Simulation summary

Q: What does HSE06 hybrid DFT give for the (110) surface of Al5CuPtCo (space group P4mm, #99) (6.0 Å film) (remark: doubtful: it includes the strain energy of another functional's geometry)?
A: The γ_surf is 1.37 J/m^2.

Q: What does r²SCAN+rVV10+SOC give for the (100) surface of Nb3Ru4Cu (space group I4/mmm) (4.4 Å film) (remark: doubtful: it includes the strain energy of another functional's geometry)?
A: The γ_surf is 2.64 J/m^2.

Q: What does PBEsol+SOC give for the (110) surface of Sn4MnTe5 (space group I4, #79) (6.9 Å film) (remark: not the ground state; doubtful: it includes the strain energy of another functional's geometry)?
A: The γ_surf is 0.29 J/m^2.

Q: What does r2SCAN meta-GGA give for the (0001) surface of D019 Ir3Mo (8.7 Å film)?
A: The γ_surf is 2.74 J/m^2.

Q: What does r²SCAN+SOC give for the (100) surface of CuPd2Zr (space group Pmmn, #59) (9.1 Å film) (remark: doubtful: it includes the strain energy of another functional's geometry)?
A: The γ_surf is 1.68 J/m^2.

Task: estimate the r²SCAN+D3(BJ) result for the (11-20) surface of GaIn3AsSb3 (space group R3m, #160) (11.2 Å film) (remark: doubtful: it includes the strain energy of another functional's geometry).
Answer: γ_surf 0.57 J/m^2

Task: estimate the DFT (PBEsol) result for the (001) surface of Ni7Nb2 (space group C2/m, #12) (17.6 Å film).
Answer: γ_surf 2.68 J/m^2

Q: What does PET-OMat-S (machine-learned potential) give for the (001) surface of Sn3Nb2 (space group Cmce, #64) (7.1 Å film)?
A: The γ_surf is 1.29 J/m^2.

Task: estimate the HSE06 hybrid DFT result for the (100) surface of Ta2Si (space group I4/mcm) (9.2 Å film) (remark: doubtful: it includes the strain energy of another functional's geometry).
Answer: γ_surf 3.50 J/m^2

Task: estimate the HSE06 hybrid DFT result for the (100) surface of Nb4Ta2CN5 (space group C2/m, #12) (16.9 Å film) (remark: doubtful: it includes the strain energy of another functional's geometry).
Answer: γ_surf 2.67 J/m^2

Q: What does PET-OMAD-S (machine-learned potential) give for the (110) surface of AgScLa2 (space group P4mm, #99) (15.1 Å film)?
A: The γ_surf is 0.73 J/m^2.

Q: What does mBEEF give for the (110) surface of CoFe3Mn (space group Imm2, #44) (7.9 Å film) (remark: doubtful: it includes the strain energy of another functional's geometry)?
A: The γ_surf is 2.15 J/m^2.